Computed values

orthorhombic Mn<sub>4</sub>O<sub>3</sub>F<sub>5</sub> in #44 was studied in r2SCAN, where its calculated band gap equals 0.0 eV. tetragonal LiCuB<sub>2</sub>Se<sub>4</sub> in #82 was studied in HSE06, where its calculated band gap equals 2.6 eV.